DFT results

rhombohedral ordered Ta₀.₅Nb₀.₅VO₃ (R3, No. 146), Mo-for-vanadium substitution (site 1 of 2), 1 out of 8 / r2SCAN meta-GGA / energy of substitution 2.18 eV
monoclinic Cd₃SSe₂ (Cc, No. 9), P-for-S substitution, 1 out of 6 / r²SCAN+D3(BJ) (remark: doubtful: it includes the strain energy of another functional's geometry) / energy of substitution 2.65 eV
SrPd3P (Pm), C substituting for P, 1 in 6 / HSE06 hybrid DFT (remark: doubtful: it includes the strain energy of another functional's geometry) / energy of substitution 3.66 eV
tetragonal Ti₂Ir₆B (P4/mmm, No. 123), Fe-for-Ir substitution (13-fold site), 1 out of 24 / r2SCAN meta-GGA / energy of substitution 0.79 eV
rhombohedral ordered Ca₂AgIn₀.₅Ga₀.₅ (R3̄m, No. 166), Hg-for-Ga substitution, 1 out of 4 / optPBE-vdW (remark: doubtful: it includes the strain energy of another functional's geometry) / energy of substitution -0.19 eV
triclinic Cd₄Zn₂S₃Te₃ (P1, No. 1), Bi-for-Cd substitution (site 3 of 4), 1 out of 8 / DFT (PBEsol) / energy of substitution 1.82 eV
monoclinic ordered ZrS₁.₅Se₀.₅ (C2/m, No. 12), P-for-Se substitution, 1 out of 6 / HSE06+D3(BJ) (remark: doubtful: it includes the strain energy of another functional's geometry) / energy of substitution 2.87 eV
hexagonal Ta₄Al₃ (P6/mmm, No. 191), Hf-for-Ta substitution (8-fold site), 1 out of 16 / HSE06 hybrid DFT / energy of substitution 0.02 eV
monoclinic MoB (C2/c, No. 15), Co-for-Mo substitution, 1 out of 14 / MACE-MPA-0 (machine-learned potential) / energy of substitution 0.91 eV
Mg2AuIn (P4/mmm), Ge substituting for In, 1 in 8 / BLYP (remark: doubtful: it includes the strain energy of another functional's geometry) / energy of substitution 0.24 eV
Zr₂VSe₆, Br-for-Se substitution in a sheet, 1 out of 24 / r2SCAN meta-GGA (remark: doubtful: it includes the strain energy of another functional's geometry) / energy of substitution -1.06 eV
cubic PdBiS (P2₁3, No. 198), I-for-S substitution, 1 out of 8 / TM (remark: doubtful: it includes the strain energy of another functional's geometry) / energy of substitution 0.68 eV